Simulation summary

La2ZnSb4 in P-4m2 was studied in r2SCAN+rVV10, where its bulk modulus K equals 63 GPa.